First-principles data

formula	symmetry	case	functional	remark	result
N dangling bond (backed by two Si) near the interface of nitrided SiO2 on Si0.75Ge0.25(110) strained to Si	-	0.3 Å into the amorphous SiO2 from interface 2, total charge 0, reaction: N-H → bare N + H in a nearby bond	HISS + transition-state theory with a kT/h prefactor	one path at one site in one model; the bonds that change differ from those named; not checked against measurements	log10 of the zero-point-corrected forward rate per second (at 125 °C) -28.3; log10 of the zero-point-corrected forward rate per second (at 400 °C) -11.3
non-crystalline TiO$_{2}$ with 4.1 surface OH groups per square nanometer	-	MoO2Cl2 adsorbed on a full inhibitor layer of 3-hexyne (bound by hexyne + H* → C6H11*; 2.7 per nm²), less one molecule per cell,, 1.46 nm² cell, gas at 10 Pa	transition-state theory on r2SCAN+rVV10	not checked against measurements; one patch of a glass that a learned potential made; with estimated vibrations	log10 of the equilibrium fractional coverage by the intact molecule, ignoring reactions (400 °C) -5.7
CH$_{3}$CH$_{2}$CH$_{2}$* → CH$_{3}$CHCH$_{2}$* + H* on Co/Si-terminated CoSi(100)	-	-	harmonic transition-state theory on RPBE//rev-vdW-DF2	-	log10 of the forward rate constant in s⁻¹ (200 °C) 6.1; log10 of the forward rate constant in s⁻¹ (300 °C) 7.4; log10 of the forward rate constant in s⁻¹ (400 °C) 8.3; log10 of the backward rate constant in s⁻¹ (300 °C, per site at unit coverages) 7.6
clean Ir(111) surface	-	N atom (in NH2; bonded to 2 H, and to 2 Ir of the surface; one of 2 alike) of the adsorbed product of the step N2H4 → NH2* + NH2* (N2H4 dissociates at its N-N bond), coverage 0.98 per nm²	r2SCAN ΔSCF on r2SCAN+rVV10 geometries	the product may have lower forms	core-level N 1s binding energy (from the Fermi level, calibrated to one measured line) 398.59 eV
gaseous SiMe2I2	-	name: diiododimethylsilane	ωB97X-D3(BJ)	-	Si-C distance (center to ligand) 1.856 Å; Si-I distance (center to ligand) 2.425 Å; C-Si-C angle 114 degrees; smallest C-Si-I angle 108 degrees; largest C-Si-I angle 109 degrees; I-Si-I angle 109 degrees
gas-phase dissociative ionization e⁻ + BCl3(py) → BCl3 + pyridine⁺ + 2 e⁻	-	py: pyridine	B2GP-PLYP-D3(BJ)//ωB97X-D3(BJ)	not checked against measurements	thermochemical threshold energy at 0 K 10.28 eV
gaseous TiH2⁻	-	quartet, anion of: titanium dihydride	ωB97X-D3(BJ)	a ground state's spin is unsure	harmonic wavenumber (mode 1 of 3 in ascending order) 451 cm-1; harmonic wavenumber (mode 2 of 3 in ascending order) 1233 cm-1; harmonic wavenumber (mode 3 of 3 in ascending order) 1320 cm-1
low-density a-InGaZnO$_{4}$ model with ρ = 5.53 g·cm⁻³	-	O atom (bonded to 2 Ga and 2 Zn; 3.84 Å from the defect) at an O vacancy (charge +2; the missing O was bonded to 1 In, 2 Ga and 1 Zn; nearest metals Ga at 2.1 Å, Ga at 2.2 Å, In at 2.5 Å, Zn at 2.8 Å and Ga at 3.7 Å)	r2SCAN meta-GGA	not checked against measurements; a learned potential made the glass; without the cell's charged background, about 0.2 eV higher per unit of positive charge; with the core hole its sign may differ	initial-state O 1s binding-energy shift (relative to its element's mean in the defect-free film) 0.89 eV; initial-state O 1s binding-energy shift (relative to the same atom without the defect) 0.08 eV
Gd-doped wurtzite AlN with Gd on 16.7% of cation sites	-	(0001) film at -2% biaxial strain, one quasi-random Al40Gd8N48 cell, single domain	DFT-LDA	not checked against measurements	piezoelectric constant e33 1.32 C/m²; piezoelectric constant e31 -0.79 C/m²; piezoelectric constant e15 -0.61 C/m²; piezoelectric constant e31,f of a clamped film -1.30 C/m²
6-atom bismuth nucleus on the graphene surface	-	lowest form found, unreacted with the surface	DFT (PBEsol)	the same calculation in r2SCAN+rVV10 missed its lab check	binding energy per atom against isolated adatoms (positive if bound) 2.35 eV; energy to detach one atom as an isolated adatom 2.93 eV; binding energy per atom against free atoms (positive if bound) 2.39 eV; energy to split into adsorbed clusters of 4 and 2 atoms 1.48 eV; energy to split into adsorbed clusters of 3 and 3 atoms 3.02 eV
Σ55 (9-52)[11-2] symmetric tilt grain boundary in bcc Mo	-	-	PBEsol + Landauer transport	the same calculation in r2SCAN missed its lab check	specific resistance 0.943 fΩ m²; mean electron reflection probability 54.0 %; Landauer conductance per area 0.5727 ×10¹⁵ S/m²
isolated neutral Ru–Te atom pair	-	lowest electronic state found, relative to the separate atoms	scalar-relativistic MP2	not checked against measurements	interaction energy (1.8 Å apart) 3.195 eV; interaction energy (2 Å apart) -1.129 eV; interaction energy (2.2 Å apart) -2.776 eV
Si(111) with one H bonded to every outermost Si atom	-	etch step H2O2(g) → H2O (near the surface, with no covalent bond to it) + O (on its neighbour Si and the site's own Si), with the surface's Si-Si (the named bond) parted (the first reaction of H2O2 near the Si-Si back bond of (*Si)2SiF2; once the site has reacted with 1 HF), 1.15 nm² cell	RPBE//r2SCAN+rVV10	r2SCAN+rVV10 missed its lab check on barriers; another bond may react more easily	activation barrier (from the adsorbed state) 0.56 eV; transition-state energy (relative to the separated reactants) 0.61 eV; reverse barrier 4.97 eV; overall barrier (largest rise from any state to a later one) 0.61 eV
fcc Ir(111) / 4 atomic planes of CsCl-type RuAl(110) / fcc Ir(111) junction	-	listed from the bottom up, matched at 15:8:15 surface cells, strained by up to 2.2%, close-packed rows parallel, the two leads twinned	r2SCAN meta-GGA	an idealized interface	net Bader charge per area of the lower Ir -5.5 e/nm²; net Bader charge per area of the RuAl 10.9 e/nm²; net Bader charge per area of the upper Ir -5.5 e/nm²
orthorhombic Pca2_1 Hf$_{0.5}$Zr$_{0.5}$O$_{2}$ with Al and Sc on 6.25% and 6.25% of the cation sites and compensating V_O on 3.12% of the O sites	-	stress-free, one quasi-random Hf14Zr14Al2Sc2O62 cell, uniform polarization reversal with oxygen crossing the cation planes, through Pbcm	r2SCAN+rVV10	not checked against measurements; a more distorted form of the stress-free polar phase is lower	switching barrier 133.7 meV per formula unit; energy of the reversed state relative to the start, with the dopants left in place 13.5 meV per formula unit; spontaneous polarization (half the charge switched along c) 74.0 μC/cm²
trigonal W$_{2}$C (ditungsten carbide)	#162	Si diffusing by the vacancy mechanism, on W's site, paired with a vacancy of W	r2SCAN meta-GGA	this method missed its lab check	activation energy of diffusion at a fixed vacancy concentration 1.75 eV